Calculated properties

Ba4Bi2O [P21/m] was studied in r²SCAN+rVV10, where its bulk over shear modulus equals 1.58, its longitudinal sound speed equals 2.64 km/s, its transverse sound speed equals 1.55 km/s, its mean sound speed equals 1.71 km/s, its Debye temperature equals 151 K and its minimum lattice thermal conductivity equals 0.28 W/(m K).
Within r²SCAN+rVV10, monoclinic C₂H₈N₂ [P2₁/c] is found to have an electron mass (at 11° from [10−1]) of 0.56 m_e, an electron mass (along b) of 0.58 m_e and an electron mass (at 16° from [101]) of 1.4 m_e.